First-principles data

Q: What does hybrid DFT (HSE06) give for In on Ga's site next to S on O's site in beta-Ga2O3 in C2/m (charge +1, spin 1/2, on the O site with 3 Ga at a mean 1.91 Å and the Ga site with 6 O at a mean 2.00 Å, about C1 symmetry, nucleus: Ga with 5 O at 1.93 to 2.08 Å and 1 S at 2.34 Å, 2.34 Å from the atom with the most spin) (remark: this charge is never the stable one; the isotropic part lacks core polarization)?
A: The ⁶⁹Ga principal hyperfine coupling constant (smallest in magnitude) is -27.4 MHz, the intermediate-magnitude principal value of the ⁶⁹Ga hyperfine tensor is -28.3 MHz and the gallium-69 hyperfine parameter along the principal axis of strongest coupling is -29.1 MHz.

Task: estimate the hybrid DFT (HSE06) result for Be on Ga's site in wurtzite GaN in P63mc (charge 0, spin 1/2, about C3v symmetry, nucleus: Ga with 4 N at 1.94 to 1.95 Å, 4.37 Å from the atom with the most spin, mean of 6 alike) (remark: the isotropic part lacks core polarization).
Answer: ⁶⁹Ga principal hyperfine coupling constant (smallest in magnitude) -4.49 MHz, intermediate-magnitude principal value of the ⁶⁹Ga hyperfine tensor -6.66 MHz and gallium-69 hyperfine parameter along the principal axis of strongest coupling -6.99 MHz